r2SCAN+rVV10 with HSE06 band edges gives R-3 ZnPdF6(01-12) on Pbca HfO2(010) a valence offset (film less substrate) of -1.39 eV and a conduction offset (film less substrate) of -3.50 eV. r2SCAN+rVV10 with HSE06 band edges predicts that a Li₃Sb(111)/K₂S(111) junction has a valence offset (film less substrate) of 2.76 eV and a conduction offset (film less substrate) of 0.429 eV. r2SCAN+rVV10 with HSE06 band edges gives a BaF₂(111)/BaS(100) junction a valence offset (film less substrate) of -4.12 eV and a conduction offset (film less substrate) of 1.65 eV. r2SCAN+rVV10 with HSE06 band edges predicts that a cubic GaN(110)/Dy₂O₃(110) junction (remark: 4f levels left out) has a valence offset (film less substrate) of 1.55 eV and a conduction offset (film less substrate) of -0.934 eV. r2SCAN+rVV10 with HSE06 band edges gives a SnO₂(110)/HgCdO₂(100) junction a valence offset (film less substrate) of -1.81 eV and a conduction offset (film less substrate) of -0.808 eV. r2SCAN+rVV10 with HSE06 band edges predicts that a CaF₂(110)/Cu₃NbS₄(110) junction has a valence offset (film less substrate) of -4.27 eV and a conduction offset (film less substrate) of 2.64 eV. r2SCAN+rVV10 with HSE06 band edges predicts that a CaF₂(110)/Ag₂MoO₄(110) junction has a valence offset (film less substrate) of -2.89 eV and a conduction offset (film less substrate) of 3.11 eV. r2SCAN+rVV10 with HSE06 band edges predicts that a KBr(110)/Ca₂SnO₄(101) junction has a valence offset (film less substrate) of -0.240 eV and a conduction offset (film less substrate) of 0.801 eV. r2SCAN+rVV10 with HSE06 band edges gives a NaMgF₃(001)/GdAlO₃(100) junction, coincidence cell 2 (remark: 4f levels left out) a valence offset (film less substrate) of -3.21 eV and a conduction offset (film less substrate) of -0.436 eV. r2SCAN+rVV10 with HSE06 band edges predicts that a CdZnTe₂(001) [zincblende (100)]/ZnTe(100) junction, coincidence cell 2 has a valence offset (film less substrate) of -0.00491 eV and a conduction offset (film less substrate) of -0.510 eV. r2SCAN+rVV10 with HSE06 band edges predicts that a Pb₂O₃(102̄)/PbZrO₃(011) junction has a valence offset (film less substrate) of 0.116 eV and a conduction offset (film less substrate) of -1.43 eV. r2SCAN+rVV10 with HSE06 band edges gives a ZnF₂(100)/HgF₂(110) junction a valence offset (film less substrate) of -0.276 eV and a conduction offset (film less substrate) of 3.39 eV.